Calculations on BrF₅Mo₂ in I4₁md with r2SCAN+U yield a net magnetization of 0.00 Bohr magnetons per atom.
Calculations on manganese oxyhydroxide (MnO(OH)) in Cm with r2SCAN+rVV10 yield a net magnetization of 0.00 Bohr magnetons per atom.
With DFT-r2SCAN, we obtain for CsLiMoP₂ in I4̄m2 a net magnetization of 0.00 Bohr magnetons per atom.
Calculations on BaHIrP in P4/nmm with DFT-r2SCAN yield a net magnetization of 0.00 Bohr magnetons per atom.
With DFT-r2SCAN, we obtain for Co₃GdSi₂ in P6/mmm a net magnetization of 1.16 Bohr magnetons per atom.
Calculations on Co₂NiO₆Sb in R3 with DFT-r2SCAN yield a net magnetization of 0.10 Bohr magnetons per atom.
Calculations on chromium(II,III) fluoride (Cr₂F₅) in Cmmm with DFT-PBE yield a net magnetization of 0.00 Bohr magnetons per atom.
Calculations on Ag₃CuF₆ in P4/mnc with DFT-r2SCAN yield a net magnetization of 0.00 Bohr magnetons per atom.
With DFT-PBE, we obtain for Pt₃Tm in Pm3̄m (remark: 4f moments left out) a net magnetization of 0.00 Bohr magnetons per atom.
Calculations on Br₄Li₃Rb in P6₃mc with r2SCAN+rVV10 yield a net magnetization of 0.00 Bohr magnetons per atom.
With DFT-PBE, we obtain for F₆KMg₂Na in Fm3̄m a net magnetization of 0.00 Bohr magnetons per atom.
Calculations on CoLi₄O₄ in P1̄ with DFT-r2SCAN yield a net magnetization of 0.00 Bohr magnetons per atom.
Calculations on Cs3Au3Sb2 in R-3m with HSEsol yield a net magnetization of 0.00 Bohr magnetons per atom.
With r2SCAN+rVV10, we obtain for BiS₂Ta in P3̄m1 a net magnetization of 0.00 Bohr magnetons per atom.
Calculations on Co₃O₆Pt in R3 with DFT-r2SCAN yield a net magnetization of 0.70 Bohr magnetons per atom.
With DFT-r2SCAN, we obtain for AsCaCoH in P4/nmm a net magnetization of 0.00 Bohr magnetons per atom.